{"compound": "AgNb3O8", "space_group": "Ibam", "system": "interstitial O", "method": "r2SCAN with HSE06 band edges", "remark": "further charges may be stable", "no-phonon line energy for electron trapping by the defect in charge state +1 [eV]": 1.97, "reorganisation energy λ for electron capture by a centre of charge +1 [eV]": 0.76, "average vibrational quantum for electron capture by a centre of charge +1 [meV]": 38, "classical nonradiative multiphonon (NMP) barrier for electron capture in charge state +1 [eV]": 0.48, "peak emission energy Eem for electron capture at charge +1 (if radiative) [eV]": 1.21, "luminescence band width at 300 K for capture of an electron by the defect with charge +1 [eV]": 0.51}
{"compound": "stannite Cu2CdSnS4", "space_group": "I-42m", "system": "Cu on Cd's site", "method": "DD-RSH-CAM", "ZPL energy for hole capture by the -1 charge state [eV]": 1.05, "relaxation energy E_rel (hole capture, initial charge -1) [eV]": 0.15, "avg. phonon energy (h⁺ capture at q = -1) [meV]": 32, "peak emission energy Eem for hole capture at charge -1 (if radiative) [eV]": 0.89, "PL band width W(300 K) for hole capture by the -1 state [eV]": 0.22}
{"compound": "gamma-TaON", "system": "Oᵢ", "method": "r2SCAN with HSE06 band edges", "ZPL energy for hole capture by the +1 charge state [eV]": 1.74}
{"compound": "zinc-blende GaAs", "space_group": "F-43m", "system": "Ti on Ga's site", "method": "HSE06", "no-phonon line energy for electron trapping by the defect in charge state +1 [eV]": 1.04, "reorganisation energy λ for electron capture by a centre of charge +1 [eV]": 0.13, "average vibrational quantum for electron capture by a centre of charge +1 [meV]": 28, "peak emission energy Eem for electron capture at charge +1 (if radiative) [eV]": 0.91, "luminescence band width at 300 K for capture of an electron by the defect with charge +1 [eV]": 0.20}
{"compound": "Zn2VN3", "space_group": "Cmc21", "system": "N on Zn's site", "method": "r2SCAN with HSE06 band edges", "no-phonon line energy for electron trapping by the defect in charge state +3 [eV]": 1.50, "reorganisation energy λ for electron capture by a centre of charge +3 [eV]": 0.29, "average vibrational quantum for electron capture by a centre of charge +3 [meV]": 76, "peak emission energy Eem for electron capture at charge +3 (if radiative) [eV]": 1.21, "luminescence band width at 300 K for capture of an electron by the defect with charge +3 [eV]": 0.37}
{"compound": "cristobalite-like BPO₄", "system": "Cuᵢ", "method": "r2SCAN with HSE06 band edges", "remark": "further charges may be stable", "no-phonon line energy for electron trapping by the defect in charge state +2 [eV]": 7.45, "reorganisation energy λ for electron capture by a centre of charge +2 [eV]": 0.97, "average vibrational quantum for electron capture by a centre of charge +2 [meV]": 100, "peak emission energy Eem for electron capture at charge +2 (if radiative) [eV]": 6.48, "luminescence band width at 300 K for capture of an electron by the defect with charge +2 [eV]": 0.75}
{"compound": "CuAsO₄", "space_group": "C2/m, monoclinic", "system": "W_As", "method": "r2SCAN+rVV10 with HSE06 band edges", "ZPL energy for hole capture by the 0 charge state [eV]": 1.37, "relaxation energy E_rel (hole capture, initial charge 0) [eV]": 0.18, "avg. phonon energy (h⁺ capture at q = 0) [meV]": 66, "peak emission energy Eem for hole capture at charge 0 (if radiative) [eV]": 1.19, "PL band width W(300 K) for hole capture by the 0 state [eV]": 0.28}
{"compound": "stannite-type Cu₂ZnGeSe₄", "system": "Ge_Zn", "method": "HSE06", "remark": "further charges may be stable", "no-phonon line energy for electron trapping by the defect in charge state +1 [eV]": 0.62, "reorganisation energy λ for electron capture by a centre of charge +1 [eV]": 0.30, "average vibrational quantum for electron capture by a centre of charge +1 [meV]": 22, "Huang–Rhys factor S (lower bound, electron capture, q = +1)": 13.6, "classical nonradiative multiphonon (NMP) barrier for electron capture in charge state +1 [eV]": 0.09, "peak emission energy Eem for electron capture at charge +1 (if radiative) [eV]": 0.32}
{"compound": "zinc-blende InP", "space_group": "F4̄3m, cubic", "system": "Alᵢ", "method": "HSE06", "ZPL energy for hole capture by the +2 charge state [eV]": 0.74, "relaxation energy E_rel (hole capture, initial charge +2) [eV]": 0.17, "avg. phonon energy (h⁺ capture at q = +2) [meV]": 27, "peak emission energy Eem for hole capture at charge +2 (if radiative) [eV]": 0.57, "PL band width W(300 K) for hole capture by the +2 state [eV]": 0.23}
{"compound": "K2NiF4-type Sr₂HfO₄", "system": "Hf_Sr", "method": "r2SCAN with HSE06 band edges", "remark": "further charges may be stable; The perfect crystal gains by a distortion that a defect or a carrier set off in another calculation, so it is probably unstable at 0 K, and these numbers are for the undistorted form; From another starting structure this defect rearranged the whole cell, so a lower form exists, its energies are upper limits, and its levels may be wrong", "ZPL energy for hole capture by the +1 charge state [eV]": 4.37, "relaxation energy E_rel (hole capture, initial charge +1) [eV]": 1.39, "avg. phonon energy (h⁺ capture at q = +1) [meV]": 45, "HR factor S, lower limit (h⁺ capture, charge state +1)": 30.5, "classical hole capture barrier from the configuration coordinate diagram (initial charge +1) [eV]": 1.61, "peak emission energy Eem for hole capture at charge +1 (if radiative) [eV]": 2.99}
{"compound": "2H-MoS₂", "space_group": "P6₃/mmc, hexagonal", "system": "Ti_Mo", "method": "r2SCAN+rVV10 with HSE06 band edges", "ZPL energy for hole capture by the -2 charge state [eV]": 0.81, "relaxation energy E_rel (hole capture, initial charge -2) [eV]": 0.01, "peak emission energy Eem for hole capture at charge -2 (if radiative) [eV]": 0.79, "PL band width W(300 K) for hole capture by the -2 state [eV]": 0.06}
{"compound": "LiVO₂(TeO₃)", "space_group": "P2₁2₁2₁, orthorhombic", "system": "vanadium on the Te site", "method": "r2SCAN with HSE06 band edges", "ZPL energy for hole capture by the 0 charge state [eV]": 2.57, "relaxation energy E_rel (hole capture, initial charge 0) [eV]": 0.76, "avg. phonon energy (h⁺ capture at q = 0) [meV]": 75, "peak emission energy Eem for hole capture at charge 0 (if radiative) [eV]": 1.81, "PL band width W(300 K) for hole capture by the 0 state [eV]": 0.59}
{"compound": "alpha-Al₂O₃", "space_group": "R3̄c, rhombohedral", "system": "vanadium substituting for Al", "method": "r2SCAN with HSE06 band edges", "no-phonon line energy for electron trapping by the defect in charge state +1 [eV]": 4.96, "reorganisation energy λ for electron capture by a centre of charge +1 [eV]": 1.21, "average vibrational quantum for electron capture by a centre of charge +1 [meV]": 95, "peak emission energy Eem for electron capture at charge +1 (if radiative) [eV]": 3.75, "luminescence band width at 300 K for capture of an electron by the defect with charge +1 [eV]": 0.82}
{"compound": "kermesite (Sb₂OS₂)", "system": "Sn_Sb, on the 2i (0.33, 0.85, 0.59) site", "method": "r2SCAN+rVV10 with HSE06 band edges", "remark": "further charges may be stable", "no-phonon line energy for electron trapping by the defect in charge state 0 [eV]": 1.22, "reorganisation energy λ for electron capture by a centre of charge 0 [eV]": 0.59, "average vibrational quantum for electron capture by a centre of charge 0 [meV]": 28, "Huang–Rhys factor S (lower bound, electron capture, q = 0)": 21.5, "classical nonradiative multiphonon (NMP) barrier for electron capture in charge state 0 [eV]": 0.16, "peak emission energy Eem for electron capture at charge 0 (if radiative) [eV]": 0.62}
{"compound": "HoTaO₄", "space_group": "C2/c, monoclinic", "system": "W_Ta", "method": "r2SCAN with HSE06 band edges", "remark": "further charges may be stable", "ZPL energy for hole capture by the 0 charge state [eV]": 3.99, "relaxation energy E_rel (hole capture, initial charge 0) [eV]": 0.95, "avg. phonon energy (h⁺ capture at q = 0) [meV]": 83, "HR factor S, lower limit (h⁺ capture, charge state 0)": 11.5, "classical hole capture barrier from the configuration coordinate diagram (initial charge 0) [eV]": 2.41, "peak emission energy Eem for hole capture at charge 0 (if radiative) [eV]": 3.03}
{"compound": "C17H15N3O4S", "space_group": "P-1", "system": "F on O's site, site 2i at 0.48 0.56 0.74", "method": "r2SCAN+rVV10 with HSE06 band edges", "no-phonon line energy for electron trapping by the defect in charge state +1 [eV]": 2.43, "reorganisation energy λ for electron capture by a centre of charge +1 [eV]": 0.34, "average vibrational quantum for electron capture by a centre of charge +1 [meV]": 106, "peak emission energy Eem for electron capture at charge +1 (if radiative) [eV]": 2.09, "luminescence band width at 300 K for capture of an electron by the defect with charge +1 [eV]": 0.46}
{"compound": "ScWN₃", "space_group": "R3c, rhombohedral", "system": "Scᵢ", "method": "r2SCAN with HSE06 band edges", "remark": "further charges may be stable", "ZPL energy for hole capture by the +1 charge state [eV]": 1.70, "relaxation energy E_rel (hole capture, initial charge +1) [eV]": 0.44, "avg. phonon energy (h⁺ capture at q = +1) [meV]": 54, "peak emission energy Eem for hole capture at charge +1 (if radiative) [eV]": 1.26, "PL band width W(300 K) for hole capture by the +1 state [eV]": 0.41}
{"compound": "Bi₂₅GaO₃₉", "space_group": "P1, triclinic", "system": "Pb_Bi, crystallographic site 1a located at 0.25, 0.07, 0.58", "method": "r2SCAN with HSE06 band edges", "remark": "further charges may be stable", "no-phonon line energy for electron trapping by the defect in charge state 0 [eV]": 2.80}
{"compound": "Hf3O3N2", "space_group": "Cmcm", "system": "Nb on Hf's site, site 8f at 0 0.14 0.56", "method": "r2SCAN with HSE06 band edges", "remark": "further charges may be stable", "ZPL energy for hole capture by the 0 charge state [eV]": 3.19, "relaxation energy E_rel (hole capture, initial charge 0) [eV]": 0.79, "avg. phonon energy (h⁺ capture at q = 0) [meV]": 76, "HR factor S, lower limit (h⁺ capture, charge state 0)": 10.4, "classical hole capture barrier from the configuration coordinate diagram (initial charge 0) [eV]": 1.81, "peak emission energy Eem for hole capture at charge 0 (if radiative) [eV]": 2.40}
{"compound": "SrY₂O₄", "space_group": "Fd3̄m, cubic", "system": "vanadium substituting for Y", "method": "r2SCAN with HSE06 band edges", "no-phonon line energy for electron trapping by the defect in charge state +2 [eV]": 3.05, "reorganisation energy λ for electron capture by a centre of charge +2 [eV]": 0.95, "average vibrational quantum for electron capture by a centre of charge +2 [meV]": 70, "peak emission energy Eem for electron capture at charge +2 (if radiative) [eV]": 2.10, "luminescence band width at 300 K for capture of an electron by the defect with charge +2 [eV]": 0.65}
{"compound": "Nb₂P₄O₁₅", "space_group": "P2₁, monoclinic", "system": "W_Nb, crystallographic site 2a located at 0.22, 0.98, 0.9", "method": "r2SCAN with HSE06 band edges", "remark": "further charges may be stable", "ZPL energy for hole capture by the 0 charge state [eV]": 3.66, "relaxation energy E_rel (hole capture, initial charge 0) [eV]": 0.96, "avg. phonon energy (h⁺ capture at q = 0) [meV]": 114, "HR factor S, lower limit (h⁺ capture, charge state 0)": 8.4, "classical hole capture barrier from the configuration coordinate diagram (initial charge 0) [eV]": 1.91, "peak emission energy Eem for hole capture at charge 0 (if radiative) [eV]": 2.70}
{"compound": "Y₂OS₂", "space_group": "P2₁/c, monoclinic", "system": "Sᵢ", "method": "r2SCAN with HSE06 band edges", "remark": "further charges may be stable", "ZPL energy for hole capture by the -2 charge state [eV]": 2.16, "relaxation energy E_rel (hole capture, initial charge -2) [eV]": 0.90, "avg. phonon energy (h⁺ capture at q = -2) [meV]": 32, "peak emission energy Eem for hole capture at charge -2 (if radiative) [eV]": 1.26}
{"compound": "Al₈SbAs₇", "space_group": "F4̄3m, cubic", "system": "Sb_Al, Wyck. 16e, frac. coords [0.62, 0.62, 0.62]", "method": "DD-RSH-CAM", "remark": "further charges may be stable", "no-phonon line energy for electron trapping by the defect in charge state +2 [eV]": 1.10, "reorganisation energy λ for electron capture by a centre of charge +2 [eV]": 0.21, "average vibrational quantum for electron capture by a centre of charge +2 [meV]": 31, "peak emission energy Eem for electron capture at charge +2 (if radiative) [eV]": 0.88, "luminescence band width at 300 K for capture of an electron by the defect with charge +2 [eV]": 0.26}
{"compound": "NaBaP3O9", "space_group": "P212121", "system": "Ba on Na's site", "method": "r2SCAN with HSE06 band edges", "ZPL energy for hole capture by the -1 charge state [eV]": 4.77, "relaxation energy E_rel (hole capture, initial charge -1) [eV]": 1.71, "avg. phonon energy (h⁺ capture at q = -1) [meV]": 69, "classical hole capture barrier from the configuration coordinate diagram (initial charge -1) [eV]": 1.37, "peak emission energy Eem for hole capture at charge -1 (if radiative) [eV]": 3.06, "PL band width W(300 K) for hole capture by the -1 state [eV]": 0.87}
{"compound": "Ba₄O₃", "space_group": "P4̄3m, cubic", "system": "Hᵢ", "method": "r2SCAN+rVV10 with HSE06 band edges", "ZPL energy for hole capture by the 0 charge state [eV]": 0.27, "relaxation energy E_rel (hole capture, initial charge 0) [eV]": 0.10, "avg. phonon energy (h⁺ capture at q = 0) [meV]": 40, "HR factor S, lower limit (h⁺ capture, charge state 0)": 2.5, "classical hole capture barrier from the configuration coordinate diagram (initial charge 0) [eV]": 0.07}
{"compound": "BaNb₂O₆", "space_group": "Pbam, orthorhombic", "system": "Va_Nb", "method": "r2SCAN with HSE06 band edges", "no-phonon line energy for electron trapping by the defect in charge state -1 [eV]": 2.05}
{"compound": "hexagonal antiperovskite Ba3SbN", "space_group": "P63/mmc", "system": "Cr on Ba's site", "method": "r2SCAN+rVV10 with HSE06 band edges", "remark": "further charges may be stable", "ZPL energy for hole capture by the 0 charge state [eV]": 0.78}
{"compound": "BaSbO₂Cl", "space_group": "Cmcm, orthorhombic", "system": "Te_Sb", "method": "r2SCAN with HSE06 band edges", "remark": "further charges may be stable", "ZPL energy for hole capture by the -1 charge state [eV]": 2.65, "relaxation energy E_rel (hole capture, initial charge -1) [eV]": 1.64, "avg. phonon energy (h⁺ capture at q = -1) [meV]": 29, "HR factor S, lower limit (h⁺ capture, charge state -1)": 55.8, "classical hole capture barrier from the configuration coordinate diagram (initial charge -1) [eV]": 0.15, "peak emission energy Eem for hole capture at charge -1 (if radiative) [eV]": 1.00}
{"compound": "DyNbO4", "space_group": "I41/a", "system": "W on Nb's site", "method": "r2SCAN with HSE06 band edges", "ZPL energy for hole capture by the 0 charge state [eV]": 4.18}
{"compound": "C12H16CaK2N12O16", "space_group": "C2/m", "system": "H vacancy, site 8j at 0.18 0.31 0.17", "method": "r2SCAN+rVV10 with HSE06 band edges", "no-phonon line energy for electron trapping by the defect in charge state 0 [eV]": 4.26}
{"compound": "alpha-V₂O₅", "system": "Va_O, Wyck. 4e, frac. coords [0.25, 0.1, 0.49]", "method": "DD-RSH-CAM", "remark": "further charges may be stable", "ZPL energy for hole capture by the +1 charge state [eV]": 1.92, "relaxation energy E_rel (hole capture, initial charge +1) [eV]": 0.99, "HR factor S, lower limit (h⁺ capture, charge state +1)": 10.5, "classical hole capture barrier from the configuration coordinate diagram (initial charge +1) [eV]": 0.22, "peak emission energy Eem for hole capture at charge +1 (if radiative) [eV]": 0.93}
{"compound": "diamond cubic Si", "system": "H_Si", "method": "HSE06", "no-phonon line energy for electron trapping by the defect in charge state +1 [eV]": 0.79, "reorganisation energy λ for electron capture by a centre of charge +1 [eV]": 0.17, "average vibrational quantum for electron capture by a centre of charge +1 [meV]": 36, "peak emission energy Eem for electron capture at charge +1 (if radiative) [eV]": 0.62, "luminescence band width at 300 K for capture of an electron by the defect with charge +1 [eV]": 0.24}